[HSE06 hybrid DFT] a Ga dangling bond (backed by three N) with added S near the interface of Si3N4 on the polar faces of GaN, 0.6 Å into the GaN from interface 1, the Ga face, (0001), of GaN against Si3N4 (remark: one site in one model; the site was built around H, so may be tight; a lower structure may be missing; the passivant also bonds to other atoms; its rebonding leaves an atom further out short of a bond; not checked against measurements): passivation reaction energy (negative if exothermic) exchanging atoms with orthorhombic S8 (Fermi level at mid-gap of GaN) = 0.72 eV, passivation reaction energy (negative if exothermic) from H2S, releasing H2 (Fermi level at mid-gap of GaN) = 1.14 eV